| compound | space group | case | measured | theory | result |
|---|---|---|---|---|---|
| cubic Ag2O | - | neutral H interstitial (H_{i}), supercell of 24 atoms | - | DFT (PBE) | maximum change in position of a host atom 0.861 Å |
| rock-salt NaF | - | - | band gap 11.5 eV (approximate) | DFT (PBE) | computed band-gap energy 6.12 eV |
| BaZnPF | P4/nmm | (100) surface plane, 6.3 Å thick | - | DFT (PBE) | EA 2.89 eV |
| HfS2 | P63mc | - | - | r2SCAN+rVV10 | computed lowest direct band-gap energy E_dir 2.193 eV |
| AuCuSn2 | Pnnm | (001) surface plane, 6.6 Å thick | - | MACE-MPA-0 (machine-learned potential) | surface energy 0.63 J m⁻² |
| 3C-SiC | - | (110) surface plane, slab thickness 7.7 Å, H-passivated | - | DFT (PBE) | E_vac − E_VBM 5.11 eV |
| InGaSSe | P-3m1 | neutral In-on-Ga antisite (In_{Ga}), 32-atom host supercell, chemical potentials taken from the elemental phases | - | SevenNet-0+D3(BJ) (machine-learned potential) | formation energy 0.05 eV |
| PdS2 | Pbca | - | - | revPBE | density of states within about 0.4 eV of the Fermi energy 0.217 states/eV per atom |